{"formula": "Cu2Cr3AsS8", "sg": "R-3m", "xc": "DFT-HSE06", "largest local spin magnetic moment μ_spin [μ_B]": 2.913}